1. CaCu₂Al(101̄0) slab in P6₃/mmc, No. 194, 3.6 Å film: PET-OMAD-S (machine-learned potential) surface energy 1.37 J/m2